DFT results

## Al3GaIn2N6 (R3), neutral N vacancy (VN) (site 1 of 4), 48-atom supercell, referenced to the pure elements
PBEsol results
formation energy: 4.0 eV

## Ni2SbSn (010) surface (Pbcm), thickness t = 10.2 Å
HSE06 results
work function: 4.6 eV

## LuSn2Zn (100) surface (P4/nmm), thickness t = 4.3 Å
HSE06 results
calculated band gap: 0.0 eV

## Mg2Cd2S3Se (Cm)
r²SCAN+D3(BJ)-ATM results
calculated band gap: 2.4 eV